First-principles data

Sr2MgIn2 (No. 12) by r2SCAN => worst-axis ρ0λ 28.2 ×10⁻¹⁶ Ω m²
Li4NiFeO6 (No. 5) by r2SCAN+U shifted to the HSE06 gap => refractive index n for 589 nm light polarised normal to (001) 2.46, real part of the refractive index for E ∥ b at 589 nm 2.72, a-axis refractive index at 589 nm 2.75
C40H28MnN2O6 (No. 2) by r2SCAN+rVV10 => Js 0.079 T
KNaScF5 (C2/c) by r2SCAN => E_form -3.64 eV atom⁻¹